DD-RSH-CAM predicts that InSnCrCl6 [P3] has a calculated energy band gap of 3.64 eV.
rSCAN gives tetragonal double perovskite AgAuCl6Cs2 (uniaxial [001] strain of +0.8%) a harmonic mean of the directional hole effective masses of 0.375 mₑ.
SevenNet-0 (machine-learned potential) predicts that Ag2CuRu2 [I4/mmm] has a B_0 of 130 GPa.
DFT-PBEsol predicts that Ga3O12Sc3W [R3] (with the lattice vectors of Sc3In3WO12) has a calculated minimum direct energy gap of 3.168 eV.
SevenNet-0 (machine-learned potential) gives ordered SrZr0.5Ti0.5O3 [C2/m] a mean atomic volume of 13.3 Å³/atom.
DFT-r2SCAN predicts that AgCu [P21/m] (uniaxial [001] strain of -0.75%) has a calculated energy band gap of 0.00 eV.
PET-OMat-S (machine-learned potential) predicts that ordered LaAs0.8P0.2 [I4/mmm] has a B_0 of 64 GPa.
DFT-r2SCAN predicts that ordered Hf1.5Ti0.5CrSi2 [Amm2] (uniaxial [100] strain of -1%) has an a of 3.716 Å, a b-axis lattice constant of 9.188 Å, a lattice constant c of 9.015 Å, a density ρ of 8.628 g cm⁻³, a mean nearest-neighbor separation of 2.478 Å and a shortest bond length from Ti to its first coordination sphere of 2.515 Å.
DFT-PBEsol gives Cd2Pb3S3Te2 [R3m] (+3% [1-100] uniaxial strain, lateral dimensions fixed) a harmonic mean of the directional hole effective masses of 0.454 mₑ, a strain energy per atom of 5.298 meV per atom and a longitudinal stress in uniaxial tension (+) or compression (−) of 2.165 GPa.
G0W0+BSE gives GaHS [P1] a n at 589 nm including e–h interaction of 2.408.
OFR2 predicts that Au7Ni2 [P-31m] (uniaxial [1-100] strain of -1.5%) has an average DOS within approximately ±0.2 eV of the Fermi level of 0.629 states/eV per atom.
r2SCAN+rVV10 gives MnC18N5H16O4 [P-1] a frequency of the lowest Γ-point optical mode (negative values denote imaginary frequencies) of 41.79 cm⁻¹.
DFT-r2SCAN predicts that Zr3Pd5 [P4/mmm] (+0.75% uniaxial strain along [110]) has an average DOS within approximately ±0.2 eV of the Fermi level of 0.498 states/eV per atom, a strain energy per atom of 0.613 meV per atom and a longitudinal stress in uniaxial tension (+) or compression (−) of 1.549 GPa.
DFT-PBEsol predicts that ordered Cs0.5Rb0.5MgSb0.5P0.5 [P-3m1] has a modulus of rigidity (Hill average) of 15.43 GPa, an E_VRH of 38.19 GPa, a C11 of 64.50 GPa, a C12 of 26.62 GPa and a C13 of 8.20 GPa.
rVV10 predicts that C7H3F2N [P21/m] has an electron effective mass m* of 2.29 mₑ.
DFT-PBEsol gives CoPd2Si4W2 [P3m1] a mean atomic volume of 14.9 Å³/atom.
DFT-r2SCAN gives NaAg2AlF6 [Fm-3m] (remark: doubtful) a harmonic mean of the directional hole effective masses of 3.505 mₑ.
optB88-vdW predicts that In5N2Sb3 [Imm2] has an average DOS within approximately ±0.2 eV of the Fermi level of 0.256 states/eV per atom.
DFT-HSE06 predicts that ordered Ga0.2Al0.8As0.2Sb0.8 [Imm2] (pressure: 4 GPa) has a calculated energy band gap of 1.44 eV.
optB88-vdW predicts that IrMn2O4 [P2/m] has a total magnetic moment per atom of 1.29 μ_B/atom.
DFT-HSE06 predicts that BaMoBiO6 [P312] (on the lattice of BaMoSbO6) has an average DOS within approximately ±0.2 eV of the Fermi level of 0.171 states/eV per atom.
MS0 predicts that PbS2Sn [Amm2] (biaxially strained by -0.5% in the (001) plane) (remark: doubtful) has a harmonic mean of the directional hole effective masses of 0.198 mₑ.
PET-OMat-S (machine-learned potential) predicts that GaN4Sc2Y [Cm] has a frequency of the lowest Γ-point optical mode (negative values denote imaginary frequencies) of 97.41 cm⁻¹.
DFT-r2SCAN predicts that S5Sn6 [C2/m] has a mean atomic volume of 25.2 Å³/atom.
DFT-r2SCAN gives Ru4Rh2NiAl7 [C2/m] an average DOS within approximately ±0.4 eV of the Fermi level of 0.285 states/eV per atom.
PET-OMat-S (machine-learned potential) gives BaNiSi [P213] (remark: without LO-TO splitting) a highest Γ-point phonon frequency of 301 cm⁻¹.
HLE16 predicts that C20H16 [P-1] (pressure: 3 GPa) (remark: doubtful) has a harmonic mean of the directional hole effective masses of 3.182 mₑ.
M06-SX gives BiCdGaSe [R3m] a calculated energy band gap of 0.00 eV.
DFT-HSE06 gives normal spinel magnesium aluminate (uniaxial [111] strain of -1.5%) a calculated energy band gap of 7.21 eV.
DFT-r2SCAN predicts that Ca2CrO4 [I4/mmm] has an average DOS within approximately ±0.2 eV of the Fermi level of 0.353 states/eV per atom, a spin polarization around the Fermi energy of 100 % and a largest local spin magnetic moment μ_spin of 1.942 μ_B.
r2SCAN+D3(BJ) predicts that C10H4N2S2 [P21/c] (+3% biaxial strain in the (010) plane) has an electron effective mass m* of 2.56 mₑ.
DFT-PBEsol gives Cu2O6ScTa [R3] (remark: doubtful) an average DOS within approximately ±0.2 eV of the Fermi level of 0.427 states/eV per atom, a spin polarization around the Fermi energy of -62.62 %, a modulus of rigidity (Hill average) of 32.71 GPa, an E_VRH of 92.66 GPa, a C11 of 255.6 GPa and a C12 of 169.5 GPa.